Calculated properties

bare Ru(0001), inhibitor layer of dichlorodimethylsilane (bound by SiMe2Cl2 → SiC2H5Cl2* + ½ H2), 1.57 nm² cell
functional: r²SCAN+rVV10
remark: this method missed its lab check on layers' densities and losses; a molecule has in effect broken
differential adsorption reaction energy per molecule, 0.6 → 1.3 molecules/nm² (negative = exothermic): -1.59 eV
differential adsorption reaction energy per molecule, 1.3 → 1.9 molecules/nm² (negative = exothermic): -0.70 eV

bare monoclinic HfO2(001), ordered monolayer of the sulfonic acid C18H38O3S (R-SO3H → RSO3* + H*, R = octadecyl, H* on a surface anion)
functional: rev-vdW-DF2
remark: not checked against measurements; a small difference, which magnifies errors; at one density or more, includes a rearrangement of the surface
grafting energy per additional molecule between grafting densities of 2.53 and 3.79 nm⁻² (negative = favourable): -4.3 eV